Calculated properties

Crystal, Symmetry, System, Theory, Result
Ca9In10Ge12O48, F222, -, r²SCAN, B0 128 GPa
Bi2Mg8O11, #39, -, r2SCAN+U, B0 107 GPa
lithium aluminum ditelluride (LiAlTe2), #122, -, HSE06+D3, computed VBM–CBM gap 2.94 eV
Sc3Sn2N2, #166, -, r²SCAN, net magnetic moment μ 0.00 μB per atom
CdAl2SiP4, #7, -, r²SCAN, V/N 20.9 A^3/atom
Ga(OH)2F, P-1, carriers: electrons, HSE, "HSE06 electron effective mass along the lightest direction 0.41 m_e; HSE06 electron effective mass along the heaviest direction 0.44 m_e; assured m*_DOS,e (HSE06) 0.42 m_e; electron complexity factor (HSE06) 1; assured Fermi surface complexity factor for electrons from HSE06 1; minimum direct CB1–CB2 splitting near the CBM (HSE06, up to 5 eV) 4.39 eV"
BaAc2Al2TiO9, #194, -, r²SCAN, net magnetic moment μ 0.00 μB per atom
Li2Fe3Ni18B6, #166, (0001)-oriented surface, r²SCAN, non-dissociative H2O adsorption energy with the r2SCAN functional -0.63 eV
Zr2CTe, P63/mmc, -, r²SCAN, V/N 18.2 A^3/atom
KWO3, #221, (110)-oriented surface, r2SCAN+rVV10, work function Φ 3.69 eV
CaY14HfON15, #44, -, r2SCAN+rVV10, modulus of rigidity 131 GPa; Young's modulus 314 GPa
LiAg2SbS4, I-4, -, a fit to the RPA's screening (on r2SCAN's bands), inverse screening length μ 1.22 Å⁻¹
W4H(N2)(N3)23, #1, -, HSE06+D3, formation energy from the elements 0.66 eV per atom
FeNi24Ga4Ge3, #221, (111)-oriented surface, r²SCAN, surface energy per unit area 1.85 J/m^2
Zr2Ni2Sn, #136, "(110)-oriented surface, NSP calculation", r²SCAN, surface energy per unit area 1.87 J/m^2
BeAl2SnN4, #7, -, r²SCAN, formation energy from the elements -1.03 eV per atom
BaSc3S4, I4/mmm, (100) surface, r²SCAN, work function Φ 1.76 eV
EuZr6WO16, #1, -, r²SCAN, computed VBM–CBM gap 0.00 eV
Sc2(CO3)3, R-3c, -, HSE, computed VBM–CBM gap 5.75 eV
Ti3Mo2Tc2, #139, -, r²SCAN, modulus of rigidity 66 GPa; Young's modulus 178 GPa
FeAs2O4, P42/mbc, -, r2SCAN+U+rVV10, modulus of rigidity 25 GPa; Young's modulus 66 GPa
La2PdGa, Imma, -, r²SCAN, net magnetic moment μ 0.00 μB per atom
GaAl3O6, #8, -, HSE, formation energy from the elements -2.82 eV per atom
Ba2MgH2Se2, #139, K_Ba defect, "r2SCAN, against HSE06's band edges", "donor ionization energy 1.64 eV; acceptor CTL w.r.t. VBM 1.46 eV; deepest defect transition level, from the nearer of the VBM and CBM 1.46 eV"
LiBaPd, #62, (103)-oriented surface, r²SCAN, surface energy per unit area 0.51 J/m^2
Ca2Si5N8, P21, -, HSE, "computed smallest direct band-gap energy Eg,dir 4.71 eV; crystal density 3.14 g/cm³; energy above the lowest-energy combination of other phases 29 meV per atom"
Al2Cr2O9, #164, -, r2SCAN+rVV10, net magnetic moment μ 0.00 μB per atom
SmMnSi2, #63, -, r²SCAN, B0 89 GPa
LaCo4Si3P9, #146, -, r2SCAN+rVV10, crystal density 5.12 g/cm³; energy above the lowest-energy combination of other phases 15 meV per atom; atomization energy per atom 4.78 eV per atom
Cu5As2, #166, -, GGA-PBEsol, net magnetic moment μ 0.00 μB per atom
Ca2Hg3CdO6, #193, -, r²SCAN, B0 81 GPa
zirconium(III) chloride (ZrCl3), #12, -, r2SCAN+rVV10, modulus of rigidity 11 GPa; Young's modulus 28 GPa